First-principles data

Compound  Functional  Nearest-neighbor Pd distance at the step foot [Å]  net Bader charge at the bottom of the step [e]  Absolute value of the Hirshfeld magnetic moment at the step's foot [μ_B]
single bismuth adatom at an A-type step, with its square microfacet, on Pd(111)  DFT-PBEsol  2.70  0.62  0.00